Simulation summary

BiLu₂O₂ (I4/mmm, tetragonal)
functional: a learned potential, quasi-harmonic to first order, on a structure that the potential relaxed and DFT didn't
coefficient of linear thermal expansion parallel to c at 300 K (machine learning force field): 11.9 ppm/°C

Sr7PtSn8O24 (P4mm)
functional: a learned potential, quasi-harmonic to first order, on a structure that the potential relaxed and DFT didn't
coefficient of linear thermal expansion parallel to c at 300 K (machine learning force field): 6.4 ppm/°C

Y2Ni2O7 (Fd-3m)
functional: a learned potential, quasi-harmonic to first order, on a structure that the potential relaxed and DFT didn't
coefficient of linear thermal expansion parallel to c at 300 K (machine learning force field): 6.8 ppm/°C